BEEF-vdW predicts that tetragonal CuTiW [P4/nmm] has a volume of 15.0 Å³ per atom.
r²SCAN+rVV10 gives rhombohedral MgOSc2 [R3m] a volume of 17.3 Å³ per atom.
LDA predicts that trigonal AuPdSn2 [P-3m1] has a volume of 20.4 Å³ per atom.
PET-MAD-S 1.6 (machine-learned potential) gives tetragonal HfIr [P4/mmm] a volume of 17.3 Å³ per atom.